DFT results

metal-insulator-metal stack of monoclinic (010) ZrO₂ with (001) TiN electrodes, Ti atom (bonded to 4 N at 2.04 to 2.14 Å and 1 O at 2.23 Å; 3.3 Å from the defect's centre; in the electrode's outer plane) at Al on N's site (2.4 Å into the monoclinic ZrO2(010) from the electrode's outer plane) in a stack; r2SCAN ΔSCF (remark: atoms' shifts narrowly missed their lab check; one small model of the interface; the stack has a lower, rebuilt form; includes a wider rearrangement of the stack; atoms move off their sites; the stack's own moments are left out); Ti 2p binding energy shift with respect to the same atom without the defect -0.38 eV
MgO in Fm-3m, N on O's site next to Ti on Mg's site, charge +1, atom: Ti with 1 N at 1.82 Å and 5 O at 2.04 to 2.25 Å, part of the defect; r2SCAN ΔSCF (remark: such values missed their lab check, which had only other elements); Ti 2p core-level binding energy shift relative to substitutional Ti on the Mg site in charge state +2 -1.57 eV; initial-state Ti 2p binding-energy shift with respect to the Ti_Mg defect with charge +2 -1.73 eV; Ti 2p XPS shift due to final-state effects (referenced to titanium substituting for magnesium in the +2 charge state) 0.16 eV
monoclinic ZrO₂, Ti on the Zr site paired with Mg on the Zr site, charge 0, atom: Ti with 7 O at 1.81 to 2.47 Å, part of the defect; HSE06 ΔSCF on r2SCAN geometries (remark: such values missed their lab check, which had only other elements); Ti 2p core-level binding energy shift relative to substitutional Ti on the Zr site in charge state 0 -0.23 eV
monoclinic HfO2 in P21/c, Al on Hf's site next to Ti on Hf's site, charge -1, atom: Ti with 7 O at 1.89 to 2.32 Å, part of the defect; PBEsol ΔSCF on r2SCAN geometries (remark: such values missed their lab check, which had only other elements); Ti 2p core-level binding energy shift relative to substitutional Ti on the Hf site in charge state 0 -0.28 eV
TiN(111)/o-Hf₀.₅Zr₀.₅O₂/TiN(111) heterostructure with extra O at an areal density of 5.6 nm⁻², Ti atom (bonded to 1 H at 2.04 Å, 3 N at 2.07 to 2.10 Å and 2 O at 2.16 to 2.38 Å; bonded to the added H; in the electrode's outer plane that the polarization points away from) at H on O's site (1.2 Å outside the electrode's outer plane that the polarization points away from) in a stack; r2SCAN ΔSCF (remark: atoms' shifts narrowly missed their lab check; one small model of the interface; the oxide has a head-to-head domain wall); Ti 2p binding energy shift with respect to the same atom without the defect -0.31 eV
(010)-oriented monoclinic HfO₂ between two (001)-oriented TiN electrodes with O added at an areal density of 7.5 nm⁻², Ti atom (bonded to 4 O at 1.75 to 2.37 Å and 3 N at 2.13 to 2.39 Å; bonded to the added N; 0.9 Å outside the electrode's outer plane) at interstitial N (in the electrode's outer plane) in a stack; r2SCAN ΔSCF (remark: atoms' shifts narrowly missed their lab check; one small model of the interface; includes a wider rearrangement of the stack); Ti 2p binding energy shift with respect to the same atom without the defect -0.04 eV
bixbyite In2O3 in Ia-3, Mg on In's site next to Ti on In's site, charge 0, on the In site with 6 O at 2.18 Å and the In site with 6 O at 2.13 to 2.23 Å, atom: Ti with 6 O at 1.90 to 2.16 Å, part of the defect; r2SCAN ΔSCF (remark: such values missed their lab check, which had only other elements); Ti 2p core-level binding energy shift relative to substitutional Ti on the In site in charge state +1 -0.39 eV; initial-state Ti 2p binding-energy shift with respect to the Ti_In defect with charge +1 -0.41 eV; Ti 2p XPS shift due to final-state effects (referenced to titanium substituting for indium in the +1 charge state) 0.02 eV
wurtzite AlN in P6₃mc, Ti on the Al site paired with Mg on the Al site, charge 0, atom: Ti with 4 N at 1.87 to 1.94 Å, part of the defect; PBEsol ΔSCF on r2SCAN geometries (remark: such values missed their lab check, which had only other elements); Ti 2p core-level binding energy shift relative to substitutional Ti on the Al site in charge state +1 -0.62 eV